Computed values

Compound; System; Functional; Remark; Result
Ag atom at the [1-100]-axis symmetric tilt grain boundary on the (11-21) plane of hcp Ru; solute on the roomiest Ru site, 0.84 nm² of boundary per solute atom; r2SCAN meta-GGA; this method missed its lab check; segregation energy relative to a substitutional site in bulk Ru (negative = favorable segregation) -0.48 eV
product complex for the gas-phase protonolysis reaction RhCl(CO)₂ + HI → RhI(CO)₂ + HCl; spin-zero state; ωB97M-V//ωB97X-D3(BJ); not checked against measurements; relative enthalpy at 298 K (vs. separated reactants) -102.3 kJ/mol